rock salt CdTe (Fm-3m) by PET-MAD-S 1.6 (machine-learned potential) => Voigt–Reuss–Hill shear modulus 25.81 GPa, Young's modulus (Voigt–Reuss–Hill average) 66.02 GPa, Poisson's ratio (Hill) 0.279, speed of sound (longitudinal, polycrystalline) 3.454 km/s, polycrystalline transverse sound velocity 1.912 km/s, θD from the mean sound velocity 208.3 K [measured: CdTe (F-43m): shear modulus 14.2 GPa, Young's modulus 36.5 GPa; CdTe (sphalerite, F-43m): Debye temperature 158 K (best fit to thermal property data); CdTe (zincblende, F-43m): Poisson's ratio 0.41, longitudinal speed of sound 3.4 km/s (300 K), transverse speed of sound 1.7 km/s (300 K)]
Sc4InGaN6 (C2/m) by PET-OMat-S+D3(BJ) (machine-learned potential) => Voigt–Reuss–Hill shear modulus 114.7 GPa, Young's modulus (Voigt–Reuss–Hill average) 289.0 GPa